{"compound": "zincblende SiC", "system": "Fe interstitial defect (Fe_i), neutral, 2 unpaired electrons", "method": "r²SCAN", "iron–silicon separation for the 4th to 6th closest neighbouring silicon atoms [Å]": 2.32, "radial spring constant between iron and the 4th to 6th closest silicon atoms [eV/Å²]": 3.8}